Simulation summary

gas-phase reaction IrBr3 + SiH4 → IrHBr2 + SiH3Br; CCSD(T)//PBE0-D3(BJ) (remark: not checked against measurements; a ground state's spin is unsure; the program warned about an electronic state); reaction enthalpy ΔHr at T = 298 K: -73.4 kJ mol⁻¹
the gas-phase reaction Ti(N(CH3)2)4 + Si(OH)(NH2)3 → Ti(OSi(NH2)3)(N(CH3)2)3 + HN(CH3)2, second reactant: a molecular model of a silanol on nitride; surface modeled: silicon nitride; PW6B95-D3(BJ)//ωB97X-D3(BJ) (remark: not checked against measurements); enthalpy change of the reaction at 298 K: -84.4 kJ mol⁻¹
diamond cubic elemental silicon, defect pair of substitutional nitrogen and substitutional germanium, charge 0, spin 1/2, about C3v symmetry, nucleus: Si with 4 Si at 2.34 to 2.36 Å, 3.84 Å from the atom with the most spin, mean of 6 alike; DFT-HSE06 (remark: sensitive to the k-mesh; the isotropic part lacks core polarization); isotropic hyperfine interaction with the ²⁹Si nucleus: -4.31 MHz; ²⁹Si anisotropic hyperfine parameter b (with A∥ = a + 2b): 0.24 MHz
decomposition of adsorbed Mo(C6H6)(CO)3 to adsorbed Mo(CO)3 and adsorbed C6H6 on the Mo(110) surface; RPBE//rev-vdW-DF2 (remark: it probably has a faster way to split; only an estimate, as no saddle converged); activation energy (Ea) relative to the adsorbed reactant state: 1.12 eV; apparent activation barrier, referenced to the gas-phase reactant: -1.55 eV